Simulation summary

formula, space group, case, functional, remark, highest zone-center phonon frequency [cm-1]
LiPSe2, Cm, -, PET-MAD-S 1.6 (machine-learned potential), without LO-TO splitting, 401
SrPd2As2, I4/mmm, at 4 GPa, PBE, without LO-TO splitting, 223